Simulation summary

PBEsol on r2SCAN+rVV10 geometries run on a shorted capacitor of tetragonal (P4mm) BaTiO3 (001) between Pt(001) electrodes, 17 cation planes thick, ending in TiO2, fcc Pt strained to fit the film, abrupt single-domain model, with Hf in place of all the outermost cations at its top interface, polarized toward the top interface (remark: not checked against measurements; a band edge may be pinned at the Fermi level; carriers spilled into the film in r2SCAN+rVV10, so barriers and fields reflect a pinned band edge, not the interface in the reference capacitor) finished: Φn(top interface) − Φn(stoichiometric top interface) = 0.71 eV